A neutral missing F atom in GdSF [P4/nmm, No. 129] (supercell size: 24 atoms) was studied in DFT-PBEsol (remark: doubtful), where its net magnetic moment of the simulation cell (spin only) equals 55.22 Bohr magnetons and its maximum atom-resolved spin moment equals 6.846 Bohr magnetons.
the In₅NP₃As(112̄0) surface [R3m, No. 160] (8.1-Å-thick slab) was studied in rSCAN (remark: doubtful: it includes the strain energy of another functional's geometry), where its surface energy σ equals 0.52 J/m2.